Simulation summary

Q: What does r²SCAN-D4//ωB97X-D3(BJ) give for the gas-phase dissociative ionization e⁻ + Si(iPr)4 → Si(iPr)3⁺ + iPr + 2 e⁻ (remark: not checked against measurements)?
A: The thermochemical threshold at 0 K is 9.02 eV.

Q: What does B2GP-PLYP-D3(BJ)//ωB97X-D3(BJ) give for the gas-phase dissociative ionization e⁻ + GeMe3F → GeMe2F⁺ + CH3 + 2 e⁻ (remark: not checked against measurements)?
A: The thermochemical threshold at 0 K is 10.43 eV.

Q: What does PBE0-D3(BJ)//ωB97X-D3(BJ) give for the reaction C2F3Br(g) + e⁻ → CFBr⁻(g) + CF2(g) (parent molecule: bromotrifluoroethylene) (remark: not checked against measurements)?
A: The thermochemical threshold at 0 K is 2.48 eV.

Task: estimate the PBE0-D3(BJ)//ωB97X-D3(BJ) result for the gas-phase ion-pair formation e⁻ + SiMeEt → SiEt⁺ + CH3⁻ + e⁻ (remark: not checked against measurements).
Answer: thermochemical threshold at 0 K 9.95 eV

Q: What does PBE0-D3(BJ)//ωB97X-D3(BJ) give for the gas-phase ion-pair formation e⁻ + HfCl3(NMe2) → HfCl2(NMe2)⁺ + Cl⁻ + e⁻ (remark: not checked against measurements)?
A: The thermochemical threshold at 0 K is 8.51 eV.

Task: estimate the PBE0-D3(BJ)//ωB97X-D3(BJ) result for the gas-phase dissociative ionization e⁻ + TiCl3(NC4H8) → TiCl2(NC4H8) + Cl⁺ + 2 e⁻ (ligand: pyrrolidino) (remark: not checked against measurements).
Answer: thermochemical threshold at 0 K 17.09 eV

Task: estimate the CCSD(T)//ωB97X-D3(BJ) result for the reaction ZrF2(OH)2(g) + e⁻ → ZrF(OH)2⁻(g) + F(g) (remark: not checked against measurements).
Answer: thermochemical threshold at 0 K 6.12 eV

Task: estimate the CCSD(T)//ωB97X-D3(BJ) result for the gas-phase ion-pair formation e⁻ + PH2(NMe2) → PH(NMe2)⁺ + H⁻ + e⁻ (remark: not checked against measurements).
Answer: thermochemical threshold at 0 K 9.04 eV

Q: What does ωB97M-V//ωB97X-D3(BJ) give for the gas-phase ion-pair formation e⁻ + SnH2(PMe3) → SnH(PMe3)⁺ + H⁻ + e⁻ (remark: not checked against measurements)?
A: The thermochemical threshold at 0 K is 7.80 eV.

Q: What does CCSD(T)//ωB97X-D3(BJ) give for the gas-phase ion-pair formation e⁻ + HfEtCl3 → HfEtCl2⁺ (rearranged) + Cl⁻ + e⁻ (remark: not checked against measurements)?
A: The thermochemical threshold at 0 K is 8.65 eV.

Q: What does B2GP-PLYP-D3(BJ)//ωB97X-D3(BJ) give for the gas-phase dissociative ionization e⁻ + SbMe2(iPr) → SbMe(iPr)⁺ + CH3 + 2 e⁻ (remark: not checked against measurements)?
A: The thermochemical threshold at 0 K is 9.70 eV.

Q: What does ωB97M-V//ωB97X-D3(BJ) give for the gas-phase dissociative ionization e⁻ + SiBr(OMe)2 → Si(OMe)2 + Br⁺ + 2 e⁻ (remark: not checked against measurements)?
A: The thermochemical threshold at 0 K is 13.55 eV.